Simulation summary

PET-OMAD-S (machine-learned potential) gives Ta2Nb2VN5 (C2/m, no. 12) (at a pressure of 3 GPa) an atomic volume of 10.0 A^3/atom.